First-principles data

We ran DFT-r2SCAN on RhMnGe [Pnma] and found that its density is 8.57 g cm⁻³, its energy above the convex hull of competing phases is 23 meV/atom, its cohesive energy E_c is 4.69 eV per atom and its density of states at the Fermi level is 0.26 per eV per atom.